DFT results

Formula, Case, Method, Remark, "Franck–Condon (vertical) charge transition level, +3 → +2, above the GaN valence band edge [eV]", Franck-Condon relaxation energy in charge state +2 after the vertical transition from +3 [eV], "Franck–Condon (vertical) charge transition level, +2 → +3, above the GaN valence band edge [eV]", Franck-Condon relaxation energy in charge state +3 after the vertical transition from +2 [eV], ΔQ between the relaxed geometries of charge states +3 and +2 [amu^½ Å]
"near-interface V_Ga, fully strained (pseudomorphic) Al0.5Ga0.5N on GaN(0001)", "6.0 Å deep in Al0.5Ga0.5N, from interface 2 (N-polar (000-1) GaN against Al0.5Ga0.5N), 4-fold N coordinated", HSE06 hybrid DFT, one site in one model; a metastable level; the defect moves or rebonds away from this site; this method missed its lab check; includes rebonding, 1.93, 1.10, -0.40, 1.23, 13.3